According to r2SCAN ΔSCF on r2SCAN+rVV10 geometries, an F atom (bonded to W, and to 2 Co of the surface) of intact adsorbed WF6 on bare Co(0001) (coverage 1.19 per nm²) (remark: not checked against measurements; partly dissociated, with a bond stretched by over 18%) has a ΔBE(F 1s) vs. F bonded to W in WF6(g) (adsorbate-free surface work function Φ added) of -4.65 eV, a F 1s BE shift, initial-state part (adsorbate-free surface WF added, reference: F bonded to W in gas-phase WF6) of -1.38 eV and a F 1s BE shift due to final-state effects, referenced to F bound to W in WF6 vapor (WF of the adsorbate-free surface added to the BE) of -3.27 eV.
According to RPBE ΔSCF on r2SCAN+rVV10 geometries, an F atom (bonded to C, and to Ti of the surface; one of 2 alike) of intact adsorbed CF2 on clean TiN(100) slab (surface concentration Γ = 0.86 nm⁻²) (remark: not checked against measurements) has a ΔBE(F 1s) vs. F bonded to C in CF2(g) (adsorbate-free surface work function Φ added) of -6.44 eV.
At the r2SCAN ΔSCF on r2SCAN+rVV10 geometries level, an F atom (in F5W; bonded to W; one of 5 alike) of reacted WF6 (split into F5W (on N) and F (on Si)) on amorphous Si3N4 with 4.3 F and 4.3 NH per nm² (coverage 0.86 per nm²) (remark: not checked against measurements; one small patch, and a learned potential made the glass; the surface is metastable, as it has a lower form; other products may be lower; less sure, as electrons probably drifted into a level that the hole pulls down) shows a ΔBE(F 1s) vs. F bonded to W in WF6(g) of -2.69 eV and a final-state contribution to the F 1s core-level shift relative to F bonded to W in gas-phase WF6 of -1.38 eV.
According to HSE06 ΔSCF on r2SCAN+rVV10 geometries, an F atom (bonded to 4 Hf of the surface) of reacted NF3 (split into NO (with O from the slab, with no bond to the surface) and 3 × F (on Hf)) on amorphous HfO2 bearing 6.7 fluorine atoms per square nanometer (surface concentration Γ = 0.84 nm⁻²) (remark: not checked against measurements; one small patch, and a learned potential made the glass; the surface is metastable, as it has a lower form; other products may be lower) has a ΔBE(F 1s) vs. F bonded to N in NF3(g) of -3.64 eV.
At the PBEsol ΔSCF on r2SCAN geometries level, F_O–La_Hf in tetragonal HfSiO4 in I41/amd (charge 0, atom: F with 1 Si at 1.65 Å, 1 La at 2.40 Å and 1 Hf at 2.43 Å, part of the defect) (remark: such values missed their lab check, which had only other elements) shows a F 1s core-level binding energy shift relative to substitutional F on the O site in charge state +1 of -0.35 eV.
According to PBEsol ΔSCF on r2SCAN geometries, Ca on Zr's site next to interstitial F in monoclinic ZrO2 in P21/c (charge -3, atom: F with 2 Zr at 2.23 to 2.24 Å, 7 O at 2.38 to 2.75 Å and 1 Ca at 2.47 Å, part of the defect) (remark: such values missed their lab check, which had only other elements) has a F 1s core-level binding energy shift relative to substitutional F on the O site in charge state +1 of -2.20 eV.
According to HSE06 ΔSCF on r2SCAN+rVV10 geometries, an F atom (in F6Mo; bonded to Mo; one of 4 alike) of reacted MoF6 (split into F5MoO (with O from the slab, on Ga) and F (on Ga)) on β-phase Ga2O3 (010) facet with a hydroxyl layer of 5.8 terminally bound and 5.8 bridge-bonded OH per nm² (surface concentration Γ = 0.73 nm⁻²) (remark: not checked against measurements; other products may be lower) has a ΔBE(F 1s) vs. F bonded to Mo in MoF6(g) of -3.44 eV.
At the PBEsol ΔSCF on r2SCAN+rVV10 geometries level, an F atom (in C2F3O2; bonded to C; one of 3 alike) of the adsorbed product of the step OH* + CF3COOH → O2CCF3* + H2O on hydroxylated rutile SnO2(110) with 4.7 terminal and 4.7 bridging OH per nm² (surface concentration Γ = 0.78 nm⁻²) (remark: not checked against measurements; the product may have lower forms) shows a ΔBE(F 1s) vs. F bonded to C in CF3COOH(g) of -1.62 eV.
At the PBEsol ΔSCF on r2SCAN+rVV10 geometries level, an F atom (in C4F5; bonded to C, and to Mg of the surface; one of 2 alike) of reacted hexafluorobutadiene (split into C4F5 (on Mg and O) and F (on Mg)) on clean MgO(100) slab (surface concentration Γ = 0.71 nm⁻²) (remark: not checked against measurements; other products may be lower) shows a F 1s chemical shift referenced to F bonded to C in gas-phase C4F6 (F–C 1.35 Å) of -2.28 eV.
At the PBEsol ΔSCF on r2SCAN+rVV10 geometries level, an F atom (bonded to Mo; 3.7 Å above the adsorbate-free surface's top heavy atom; one of 2 alike) of intact adsorbed MoF6 on adsorbate-free (111) surface of CoSi2 with Si/Co/Si as its top three atomic layers (surface concentration Γ = 0.91 nm⁻²) (remark: not checked against measurements; partly dissociated, with a bond stretched by over 18%; at best metastable, as a reacted form is lower) shows a ΔBE(F 1s) vs. F bonded to Mo in MoF6(g) (adsorbate-free surface work function Φ added) of -4.14 eV.
According to PBEsol ΔSCF on r2SCAN geometries, Ti_Si–F_i in 4H-SiC in P63mc (4H polytype, charge +1, on the Si site with 4 C at 1.88 to 1.89 Å, atom: F with 1 C at 1.45 Å and 1 Ti at 1.86 Å, part of the defect) (remark: such values missed their lab check, which had only other elements) has a F 1s core-level binding energy shift relative to substitutional F on the C site in charge state +1 of -0.20 eV.
At the RPBE ΔSCF on r2SCAN+rVV10 geometries level, an F atom (bonded to 3 W of the surface) of reacted CF2 (split into CF (on W) and F (on W)) on clean W(110) (surface concentration Γ = 0.88 nm⁻²) (remark: not checked against measurements; other products may be lower) shows a ΔBE(F 1s) vs. F bonded to C in CF2(g) (adsorbate-free surface work function Φ added) of -5.82 eV.
At the PBEsol ΔSCF on r2SCAN geometries level, F_S–Ti_Mo in 2H-MoS2 in P63/mmc (2H polytype, at the measured lattice, charge -1, atom: F with 1 Ti at 2.17 Å, 2 Mo at 2.20 Å and 1 S at 2.77 Å, part of the defect) (remark: such values missed their lab check, which had only other elements) shows a F 1s core-level binding energy shift relative to substitutional F on the S site in charge state -1 of 1.55 eV.
At the HSE06 ΔSCF on r2SCAN+rVV10 geometries level, an F atom (bonded to Si of the surface; one of 2 alike) of reacted XeF2 (split into Xe (with no bond to the surface) and 2 × F (on Si)) on Si(100)-(2×1), with one NH2 and one H on each dimer, and every NH2 on the same side of the row (coverage 0.85 per nm²) (remark: not checked against measurements; other products may be lower) shows a ΔBE(F 1s) vs. F bonded to Xe in XeF2(g) of -1.41 eV.
At the RPBE ΔSCF on r2SCAN+rVV10 geometries level, an F atom (bonded to Ti, and to Ir of the surface; F-Ti 2.08 Å, F-surface Ir 2.06 Å) of intact adsorbed TiF4 on Ir(111) with a quarter monolayer of O adsorbed at fcc hollows in a (2×2) pattern (surface concentration Γ = 0.98 nm⁻²) (remark: not checked against measurements; partly dissociated, with a bond stretched by over 18%; a bond of the surface opens) shows a ΔBE(F 1s) vs. F bonded to Ti in TiF4(g) (adsorbate-free surface work function Φ added) of -3.99 eV.
According to PBEsol ΔSCF on r2SCAN+rVV10 geometries, an F atom (in a molecule with no bond to the surface; bonded to Br; accepting 2 H bonds from O; one of 2 alike) of intact adsorbed BrF3 on hydroxylated α-cristobalite SiO2(101) (single silanols, 4.9 OH/nm²) (surface concentration Γ = 0.61 nm⁻²) (remark: not checked against measurements) has a F 1s chemical shift referenced to F bonded to Br in gas-phase BrF3 (F–Br 1.83 Å) of -1.24 eV.
At the r2SCAN ΔSCF on r2SCAN+rVV10 geometries level, an F atom (bonded to Al of the surface) of reacted SF4 (split into F3S (on O) and F (on Al)) on clean (0001)-oriented α-Al2O3 surface (surface concentration Γ = 0.73 nm⁻²) (remark: not checked against measurements; other products may be lower) shows a core-level F 1s binding-energy shift relative to F bonded to S in gaseous SF4, a mean over 4 such atoms of -4.45 eV, an initial-state F 1s core-level shift vs. F bonded to S in gas-phase SF4, averaged over 4 such atoms of -3.51 eV and a ΔBE_final(F 1s) vs. F bonded to S in gas-phase SF4, averaged over 4 atoms of this kind of -0.94 eV.
According to r2SCAN ΔSCF on r2SCAN+rVV10 geometries, an F atom (in F5Mo; bonded to Mo, and to In of the surface; F-Mo 1.95 Å, F-surface In 2.23 Å) of reacted MoF6 (split into F5MoO (with O from the slab, on In) and F (on In)) on fluorinated bixbyite In2O3(111), with 3.4 bridging F per nm² (coverage 0.56 per nm²) (remark: not checked against measurements; other products may be lower) has a ΔBE(F 1s) vs. F bonded to Mo in MoF6(g) of -1.84 eV, an initial-state contribution to the F 1s core-level shift relative to F bonded to Mo in gas-phase MoF6 of -0.85 eV and a final-state contribution to the F 1s core-level shift relative to F bonded to Mo in gas-phase MoF6 of -0.99 eV.
At the r2SCAN ΔSCF level, F on O's site next to F on O's site in α-quartz GeO2 in P3121 (charge 0, atom: F with 1 Ge at 1.77 Å, part of the defect) (remark: such values missed their lab check, which had only other elements) shows a F 1s core-level binding energy shift relative to substitutional F on the O site in charge state +1 of -2.13 eV, an initial-state component of the F 1s XPS chemical shift, referenced to fluorine substituting for oxygen in the +1 charge state of -2.15 eV and a F 1s XPS shift due to final-state effects (referenced to fluorine substituting for oxygen in the +1 charge state) of 0.02 eV.
At the HSE06 ΔSCF on r2SCAN+rVV10 geometries level, an F atom (bonded to W; one of 6 alike) of intact adsorbed WF6 on clean GaAs(110) slab (surface concentration Γ = 0.74 nm⁻²) (remark: not checked against measurements; less sure, as electrons probably drifted into a level that the hole pulls down) shows a ΔBE(F 1s) vs. F bonded to W in WF6(g) of -3.38 eV.
At the HSE06 ΔSCF on r2SCAN+rVV10 geometries level, an F atom (in F4Mo; bonded to Mo, and to Al of the surface; F-Mo 2.17 Å, F-surface Al 1.79 Å; one of 2 alike) of reacted MoF6 (split into F4Mo (on Al and N) and 2 × F (on Al)) on clean AlN(10-10) slab (surface concentration Γ = 1.08 nm⁻²) (remark: not checked against measurements; other products may be lower; less sure, as electrons probably drifted into a level that the hole pulls down) shows a ΔBE(F 1s) vs. F bonded to Mo in MoF6(g) of -2.57 eV.
According to RPBE ΔSCF on r2SCAN+rVV10 geometries, an F atom (bonded to Ta of the surface; F-surface Ta 1.91 Å; one of 3 alike) of reacted hexafluorobutadiene (split into C4F2 (on N and Ta) and 4 × F (on Ta)) on structurally distorted (100)-oriented cubic TaN with a bare surface (surface concentration Γ = 0.65 nm⁻²) (remark: not checked against measurements; the thin slab distorts; the surface is metastable, as it has a lower form; the slab is probably too thin, so it may be 0.4 eV off; other products may be lower) has a ΔE_B(F 1s) + Φ(adsorbate-free surface), relative to the average over 6 F bonded to C in gaseous C4F6 of -6.89 eV.